{"compound": "Mo1 O5 Zn2", "space_group": "C2/c", "method": "r²SCAN", "ρ_calc [g cm⁻³]": 4.60, "signed distance to the hull of all other phases (positive above) [meV atom⁻¹]": 123, "cohesive energy of the solid [eV per atom]": 4.62}
{"compound": "PON (phosphorus oxynitride)", "space_group": "P-1", "system": "nonmagnetic calculation", "method": "r2SCAN+rVV10", "ρ_calc [g cm⁻³]": 2.72, "cohesive energy of the solid [eV per atom]": 5.00}
{"compound": "La2Mg2Te5", "space_group": "P-4m2", "method": "r2SCAN+rVV10", "ρ_calc [g cm⁻³]": 5.14, "signed distance to the hull of all other phases (positive above) [meV atom⁻¹]": 28, "cohesive energy of the solid [eV per atom]": 4.21}
{"compound": "Ta2O4(CO3)", "space_group": "P21/c", "method": "r²SCAN", "ρ_calc [g cm⁻³]": 6.97, "signed distance to the hull of all other phases (positive above) [meV atom⁻¹]": -6, "cohesive energy of the solid [eV per atom]": 6.92}
{"compound": "Ir2 Ni1 O5", "space_group": "C2/m", "method": "r2SCAN+U", "ρ_calc [g cm⁻³]": 9.40, "signed distance to the hull of all other phases (positive above) [meV atom⁻¹]": 393}
{"compound": "K1 O24 Sr7 Ta2 V6", "space_group": "R-3m", "method": "PBEsol", "ρ_calc [g cm⁻³]": 6.12, "signed distance to the hull of all other phases (positive above) [meV atom⁻¹]": 19, "N(E_F) [per eV per atom]": 0.25}
{"compound": "As2 Sn1 Ti1", "space_group": "P-3m1", "system": "nonmagnetic calculation", "method": "r2SCAN+rVV10", "ρ_calc [g cm⁻³]": 6.45, "cohesive energy of the solid [eV per atom]": 4.08, "N(E_F) [per eV per atom]": 0.495}
{"compound": "Ac1 Ba1 Ge3", "space_group": "I-42d", "method": "r²SCAN", "ρ_calc [g cm⁻³]": 6.34, "signed distance to the hull of all other phases (positive above) [meV atom⁻¹]": 18, "cohesive energy of the solid [eV per atom]": 4.16, "N(E_F) [per eV per atom]": 0.34}
{"compound": "Ba1 O6 S1 Te1", "space_group": "P2_1", "method": "r2SCAN+rVV10", "ρ_calc [g cm⁻³]": 4.86, "signed distance to the hull of all other phases (positive above) [meV atom⁻¹]": 43, "cohesive energy of the solid [eV per atom]": 4.77}
{"compound": "Cu2Se3", "space_group": "Cmc21", "method": "HSE06+D3", "ρ_calc [g cm⁻³]": 6.25}
{"compound": "Br24 Cd13", "space_group": "P-3", "method": "r2SCAN+rVV10", "ρ_calc [g cm⁻³]": 5.53, "signed distance to the hull of all other phases (positive above) [meV atom⁻¹]": 117, "cohesive energy of the solid [eV per atom]": 2.33}
{"compound": "Al1 Ni2 Ti3", "space_group": "Fd-3m", "method": "r²SCAN", "ρ_calc [g cm⁻³]": 5.59, "signed distance to the hull of all other phases (positive above) [meV atom⁻¹]": 7, "cohesive energy of the solid [eV per atom]": 4.93, "N(E_F) [per eV per atom]": 0.77}
{"compound": "CoGeMoSe6", "space_group": "Pnma", "method": "r2SCAN+rVV10", "ρ_calc [g cm⁻³]": 6.26, "signed distance to the hull of all other phases (positive above) [meV atom⁻¹]": 82, "cohesive energy of the solid [eV per atom]": 3.86, "N(E_F) [per eV per atom]": 0.29}
{"compound": "Ba3 Ir1 O5", "space_group": "Immm", "method": "r²SCAN", "ρ_calc [g cm⁻³]": 7.57, "signed distance to the hull of all other phases (positive above) [meV atom⁻¹]": 18, "cohesive energy of the solid [eV per atom]": 5.32}
{"compound": "Ca1 Ni1 O4 Sc1", "space_group": "Pc", "method": "r2SCAN+U", "ρ_calc [g cm⁻³]": 4.33, "signed distance to the hull of all other phases (positive above) [meV atom⁻¹]": 108}
{"compound": "Al1 Au2 Sn1 Th1 Y1", "space_group": "P-4m2", "method": "r²SCAN", "ρ_calc [g cm⁻³]": 9.32, "signed distance to the hull of all other phases (positive above) [meV atom⁻¹]": 55, "cohesive energy of the solid [eV per atom]": 4.75}
{"compound": "Mo1 O5 Si1", "space_group": "P2_1", "method": "r2SCAN+rVV10", "ρ_calc [g cm⁻³]": 3.73, "signed distance to the hull of all other phases (positive above) [meV atom⁻¹]": 28, "cohesive energy of the solid [eV per atom]": 6.06}
{"compound": "Mn1 Ni2 Te6", "space_group": "P-31m", "method": "r2SCAN+rVV10", "ρ_calc [g cm⁻³]": 7.24, "signed distance to the hull of all other phases (positive above) [meV atom⁻¹]": 36, "cohesive energy of the solid [eV per atom]": 3.41, "N(E_F) [per eV per atom]": 0.38}
{"compound": "Mg2FeH6", "space_group": "Fm-3m", "method": "r²SCAN", "ρ_calc [g cm⁻³]": 2.85, "signed distance to the hull of all other phases (positive above) [meV atom⁻¹]": -132, "cohesive energy of the solid [eV per atom]": 2.78, "expt.": "density 2.76 g/cm³"}
{"compound": "Ba2SrGe2", "space_group": "Pm", "method": "r²SCAN", "ρ_calc [g cm⁻³]": 4.81, "signed distance to the hull of all other phases (positive above) [meV atom⁻¹]": 21, "cohesive energy of the solid [eV per atom]": 3.39, "N(E_F) [per eV per atom]": 0.11}
{"compound": "C1 Ge1 Mn2 Re1", "space_group": "Cmcm", "method": "r²SCAN", "ρ_calc [g cm⁻³]": 9.82, "cohesive energy of the solid [eV per atom]": 5.07, "N(E_F) [per eV per atom]": 0.505}
{"compound": "ordered In0.25Al0.75N", "space_group": "Pmn2_1", "method": "r²SCAN", "ρ_calc [g cm⁻³]": 4.54, "signed distance to the hull of all other phases (positive above) [meV atom⁻¹]": 23, "cohesive energy of the solid [eV per atom]": 5.27}
{"compound": "Co1 Ga1 Te5 Y1", "space_group": "P-1", "method": "r2SCAN+rVV10", "ρ_calc [g cm⁻³]": 5.90, "signed distance to the hull of all other phases (positive above) [meV atom⁻¹]": 95, "cohesive energy of the solid [eV per atom]": 3.73, "N(E_F) [per eV per atom]": 0.30}
{"compound": "MnGaB", "space_group": "P2/c", "method": "r²SCAN", "ρ_calc [g cm⁻³]": 6.40, "signed distance to the hull of all other phases (positive above) [meV atom⁻¹]": 44, "cohesive energy of the solid [eV per atom]": 4.35, "N(E_F) [per eV per atom]": 0.27}
{"compound": "MgB2O4 (magnesium metaborate)", "space_group": "C2/c", "method": "r²SCAN", "ρ_calc [g cm⁻³]": 2.96, "signed distance to the hull of all other phases (positive above) [meV atom⁻¹]": 142, "cohesive energy of the solid [eV per atom]": 6.26}
{"compound": "Cu2 O6 Rh1 Ti1", "space_group": "Pnn2", "method": "r²SCAN", "ρ_calc [g cm⁻³]": 6.27, "signed distance to the hull of all other phases (positive above) [meV atom⁻¹]": 92, "cohesive energy of the solid [eV per atom]": 5.00}
{"compound": "Ag1 O8 P2 Zn2", "space_group": "P2_1/c", "method": "r²SCAN", "ρ_calc [g cm⁻³]": 4.62, "signed distance to the hull of all other phases (positive above) [meV atom⁻¹]": 2, "cohesive energy of the solid [eV per atom]": 4.61}
{"compound": "Ga1 Rh1 Sb3 Y1", "space_group": "P3m1", "method": "r2SCAN+rVV10", "ρ_calc [g cm⁻³]": 7.10, "signed distance to the hull of all other phases (positive above) [meV atom⁻¹]": 91, "cohesive energy of the solid [eV per atom]": 4.28, "N(E_F) [per eV per atom]": 0.21}
{"compound": "O11 Sb2 Zr4", "space_group": "Cc", "system": "nonmagnetic calculation", "method": "r²SCAN", "ρ_calc [g cm⁻³]": 5.92, "cohesive energy of the solid [eV per atom]": 6.49}
{"compound": "Al1 Be2 Ge2 N5", "space_group": "P2_1", "method": "r²SCAN", "ρ_calc [g cm⁻³]": 4.58, "signed distance to the hull of all other phases (positive above) [meV atom⁻¹]": 11}
{"compound": "Cr1 Na1 Rb1 Se2", "space_group": "P2_1/m", "method": "r2SCAN+rVV10", "ρ_calc [g cm⁻³]": 4.05, "signed distance to the hull of all other phases (positive above) [meV atom⁻¹]": 79, "cohesive energy of the solid [eV per atom]": 3.26}
{"compound": "In1 Mo1 O1", "space_group": "P-3", "method": "r²SCAN", "ρ_calc [g cm⁻³]": 7.20, "signed distance to the hull of all other phases (positive above) [meV atom⁻¹]": 87, "cohesive energy of the solid [eV per atom]": 4.62, "N(E_F) [per eV per atom]": 0.22}